DFT results

- tetragonal Ba2YCu3O8 in P4/mmm, Cs incorporated on the Ba sublattice, substituted fraction x = 1/4: SevenNet-0 (machine-learned potential) substitution energy E_sub 5.19 eV
- tetragonal Al in I4/mmm, substitutional Zn, substituted fraction x = 1/36: LDA (remark: doubtful: it includes the strain energy of another functional's geometry) substitution energy E_sub 0.17 eV
- trigonal CaAl2Si2 in P-3m1, Zn incorporated on the Al sublattice, substituted fraction x = 1/12: MACE-MPA-0 (machine-learned potential) substitution energy E_sub 0.32 eV
- monoclinic ordered In0.5Al0.5N in Cm, Si incorporated on the N sublattice (next to 3 Al and 1 In), at a (10-10) biaxial strain of +1% (ordered structure's axes), site fraction 1/16: r2SCAN (remark: doubtful: it includes the strain energy of another functional's geometry) substitution energy E_sub 4.75 eV
- trigonal TaWS3Se in P3m1, Sb incorporated on the Se sublattice, substituted fraction x = 1/4: PET-OMAD-S (machine-learned potential) (remark: doubtful: it includes the strain energy of another functional's geometry) substitution energy E_sub 1.61 eV
- KNbO3 in P4mm, Cl substituting for O (6-fold site), 1 in 24: PBE+D2 (remark: doubtful: it includes the strain energy of another functional's geometry) substitution energy E_sub 3.33 eV
- tetragonal ordered Si0.5Ge0.5 in I-4m2, As incorporated on the Ge sublattice (next to 2 Ge and 2 Si), -0.8% biaxial strain in the (001) plane, 1/15 doping: PET-OMAD-S (machine-learned potential) substitution energy E_sub 0.39 eV
- Mg6AlSn in P-6m2, Ag substituting for Mg (site 2 of 2), 1 in 18: r2SCAN substitution energy E_sub -0.03 eV
- trigonal TiSnS4 in P-3m1, Bi incorporated on the S sublattice (next to 3 Ti), -1.2% biaxial strain in the (0001) plane, 1/16 doping: PBE+D3(BJ) substitution energy E_sub 2.11 eV
- trigonal ordered W0.5Mo0.5Al5 in P312, Si incorporated on the Al sublattice (site 4 of 5), substituted fraction x = 1/30: PBEsol (remark: doubtful: it includes the strain energy of another functional's geometry) substitution energy E_sub 0.38 eV
- YScN2 in P4/mmm, C substituting for N (next to 4 Sc and 2 Y), 1 in 16: PBE (remark: doubtful: it includes the strain energy of another functional's geometry) substitution energy E_sub 3.47 eV
- B2 MgAu, Zn incorporated on the Au sublattice, substituted fraction x = 1/16: PET-OMat-S (machine-learned potential) substitution energy E_sub 0.96 eV
- lautite (CuAsS), Ge incorporated on the As sublattice, substituted fraction x = 1/8: r2SCAN substitution energy E_sub -0.16 eV
- trigonal ordered Si0.5Sn0.5 in P3m1, Sb incorporated on the Sn sublattice (site 1 of 3), substituted fraction x = 1/12: PBE substitution energy E_sub 0.61 eV
- trigonal Hf2Si3C5 in P3m1, B incorporated on the C sublattice (site 5 of 5), substituted fraction x = 1/15: PET-OMat-S (machine-learned potential) substitution energy E_sub 0.99 eV
- trigonal WSnS2Se2 in P3m1, Mo incorporated on the W sublattice, substituted fraction x = 1/4: PBE+D3(BJ) substitution energy E_sub -0.33 eV
- ilmenite-type ZnSnO3 in R-3, B substituting for Zn, 1 in 8: MACE-MPA-0 (machine-learned potential) substitution energy E_sub -0.13 eV
- monoclinic MoSeS in C2/m, Te incorporated on the S sublattice (site 2 of 2), substituted fraction x = 1/8: r2SCAN+rVV10 (remark: doubtful: it includes the strain energy of another functional's geometry) substitution energy E_sub 1.32 eV
- tetragonal ordered In0.2Ga0.8N in I-4, P incorporated on the N sublattice (next to 4 Ga), substituted fraction x = 1/15: PBEsol (remark: doubtful: the cell isn't fully relaxed) substitution energy E_sub 1.59 eV
- In2Al5AsSb6 in P1, Pb substituting for Al (site 4 of 5), 1 in 10: PET-OMAD-S+D3(BJ) (machine-learned potential) substitution energy E_sub 0.87 eV
- monoclinic Pt2Ni3 in C2/m, Zn incorporated on the Ni sublattice (site 1 of 2), substituted fraction x = 1/18: MACE-MPA-0 (machine-learned potential) substitution energy E_sub -0.75 eV
- trigonal In2AlAs2Sb in P3m1, Ge incorporated on the Al sublattice, substituted fraction x = 1/4: r2SCAN substitution energy E_sub 1.48 eV
- cristobalite-like BPO4, Cd incorporated on the B sublattice, substituted fraction x = 1/5: PET-OMat-S (machine-learned potential) substitution energy E_sub 5.01 eV
- orthorhombic ordered Ge0.5Si0.5O2 in C2221, P incorporated on the O sublattice (site 1 of 2), substituted fraction x = 1/16: PBEsol substitution energy E_sub 5.26 eV
- NbMoN2 in P63/mmc, Hf substituting for Nb, 1 in 8: PBE (remark: doubtful) substitution energy E_sub -0.65 eV
- hexagonal Mo3CrN4 in P-6m2, Mn incorporated on the Cr sublattice, substituted fraction x = 1/4: r2SCAN (remark: doubtful) substitution energy E_sub -0.04 eV
- orthorhombic RuB2, Ag incorporated on the Ru sublattice, substituted fraction x = 1/16: PBEsol substitution energy E_sub 4.55 eV
- half-Heusler VCoSb, W incorporated on the vanadium sublattice, substituted fraction x = 1/8: PBEsol substitution energy E_sub 1.39 eV
- triclinic ordered Ga0.5Al0.5As in P1, Si incorporated on the As sublattice (site 4 of 4), substituted fraction x = 1/16: r2SCAN substitution energy E_sub 2.08 eV
- monoclinic IrPt3Si4 in Pm, Mn incorporated on the Ir sublattice, substituted fraction x = 1/4: PBE substitution energy E_sub 0.62 eV
- Hf3AlN in Cmcm, C substituting for N, 1 in 6: rSCAN (remark: doubtful: it includes the strain energy of another functional's geometry) substitution energy E_sub 1.84 eV
- trigonal Al2Cu in P-3m1, Sn incorporated on the Al sublattice, substituted fraction x = 1/18: PBEsol substitution energy E_sub 0.70 eV